## MgNi<sub>6</sub>Ti<sub>5</sub> (C2/m, #12), substitutional Nb impurity at the Ti site (site 2 of 3), site fraction 1/10
HSE06 results
substitution energy: 0.7 eV

## IrPu<sub>2</sub> (P31m, #157)
GGA-PBEsol results
lattice constant a: 7.477 Å
lattice constant c: 4.120 Å

## CoPTe(010) surface (Pca2<sub>1</sub>, #29), 17.4 Å thick
r²SCAN results
surface energy: 0.6 J/m2

## InNTi<sub>3</sub> (R-3m, #166), substitutional Nb impurity at the Ti site, site fraction 1/21
r²SCAN results
calculated gap between filled and empty levels: 0.000 eV

## Mo<sub>8</sub>TaTi<sub>3</sub>(001) surface (Immm, #71), 4.8 Å thick
SG4 results
density of states within about 0.2 eV of the Fermi level: 1.602 states/eV per atom

## GaLa<sub>3</sub>O(110) surface (C2/m, #12), 12.4 Å thick
r²SCAN results
mean distance to the nearest neighbour: 2.582 Å
distance between the film's outermost nuclei: 11.73 Å
shortest distance between two atoms: 2.252 Å

## Cu<sub>2</sub>ZnSnS<sub>4</sub> (copper zinc tin sulfide) (I-42m, #121), substitutional Ti impurity at the Sn site, site fraction 1/5
GW (G0W0@r2SCAN) results
calculated widest gap near the Fermi level: 0.995 eV
calculated gap between filled and empty levels: 0.995 eV

## CuAu5Sn4 (I4), (110) surface, 17.8 Å film
BLYP results
remark: doubtful: it includes the strain energy of another functional's geometry
surface energy: 0.3 J/m2